Ba2Sr2Bi2Se in I4/mmm; r2SCAN+rVV10; bulk modulus 31 GPa
Tl4Ni7(PO4)6 in Cm, #8; r2SCAN+U; energy above hull 5 meV/atom; density 5.96 g/cm³; formation energy with spin-orbit coupling -1.917 eV/atom
Cs4Mn3F10 in I4/mmm; r2SCAN+U; mean Bader basin volume (Cs) 31.5 Å³; mean Bader basin volume (Mn) 10.1 Å³; mean Bader basin volume (F) 14.5 Å³
SrZn3 intermetallic in Pnma, #62; r²SCAN; resistivity times mean free path along worst axis 22.7 ×10⁻¹⁶ Ω m²
TiCo4Pt in F-43m; r²SCAN; interband ε2 (3 eV) 21; interband ε2 (5 eV) 8.2
Fr2KPbF6 in Fm-3m; r²SCAN; volume 22.1 Å³/atom
SrSnV2O8 in C2/c; HSE; calculated band gap 4.86 eV
CrRh4Zn3 intermetallic in P4/mmm, #123; r²SCAN; electrons per atom (filled shells, Cr 3d) 4.8; band centre from the Fermi level (filled shells, Cr 3d) -2.10 eV; electrons per atom (filled shells, Rh 4d) 8.6; band centre from the Fermi level (filled shells, Rh 4d) -2.32 eV; electrons per atom (filled shells, Zn 3d) 10; band centre from the Fermi level (filled shells, Zn 3d) -6.83 eV
scandium zirconium indium nitride (ScZr2InN) in P4/mmm, #123; r²SCAN; plasma frequency 3.38 eV; rms Fermi velocity 3.73 ×10⁵ m/s; resistivity times mean free path 17.1 ×10⁻¹⁶ Ω m²; lowest plasma frequency 3.13 eV; highest plasma frequency 3.83 eV; resistivity times mean free path along best axis 13.3 ×10⁻¹⁶ Ω m²
LaCo6Ga6 intermetallic in Immm, #71; r²SCAN; resistivity times mean free path along worst axis 25.5 ×10⁻¹⁶ Ω m²; spin polarisation of current 17 %
lanthanum magnesium gold silicide (La3Mg2Au2Si4) in Immm, #71; r²SCAN; elastic constant (C44) 53.5 GPa; elastic constant (C55) 50.9 GPa; elastic constant (C66) 48.9 GPa
body-centered cubic As; r²SCAN; permittivity at 633 nm (ε1) -44; permittivity at 633 nm (ε2) 38